Formula & Symmetry & Case & Theory & Result \\
\hline
monoclinic zirconium dioxide & P2$_1$/c & Cl-H pair (Cl$_\text{O}$–H$_\text{i}$), charge -1, spin 1/2, on the O site with 3 Zr at a mean 2.09 Å, about C1 symmetry, nucleus: H with 2 Zr at 1.94 to 2.11 Å and 1 O at 2.20 Å, part of the defect, 3.52 Å from the atom with the most spin & PBEsol on HSE06 geometries & isotropic ¹H hyperfine coupling a -0.63 MHz; axial ¹H hyperfine coupling b (A∥ = a + 2b) 1.00 MHz; net spin on the atom (in its Voronoi cell) 0.009 electrons \\
gaseous CoCl2(CO)3 & - & - & PBE0-D3(BJ)//ωB97X-D3(BJ) & energy of the quartet relative to the doublet 26.8 kJ/mol \\